Simulation summary

## SnSi₂O₆ (No. 21), +2.4% biaxial strain in the (001) plane, other dimensions held
mBJ results
mean electron mass: 0.80 electron masses

## In₂B₂Al₃Sb₇ (No. 160)
PET-OMat-S+D3(BJ) (machine-learned potential) results
bulk modulus: 54 GPa

## B2 strontium telluride, at 1 GPa
HSE06 results
onset of strong absorption (10 per μm): 2.580 eV
reflectance at 589 nm: 24.32 %
refractive index at 589 nm: 2.946
extinction coefficient at 589 nm: 0.017
refractive index at 193 nm: 1.550
extinction coefficient at 193 nm: 2.023
lab value: SrTe (Fm-3m) at ambient pressure: refractive index = 2.408 (at 589 nm)

## Fe9Al2Ga (C2/m), Immm order
PBEsol results
net moment: 1.45 μB per atom

## HfSnPtTe6 (P3m1), at 1.5 GPa
r²SCAN+D3(BJ) results
change in volume: -3.964 %

## FeCo3Pd (P-1), +1.5% uniaxial strain along [010]
PBEsol results
volume: 11.6 Å³ per atom

## PtNO₂F₆ (No. 65)
r²SCAN-L results
density of states within about 0.2 eV of the Fermi level: 0.627 states/eV per atom
spin polarisation near the Fermi level: -85.02 %
largest spin moment on one atom: 0.410 μB

## Ni7Cd (Fm-3m)
PBEsol results
bulk modulus: 200 GPa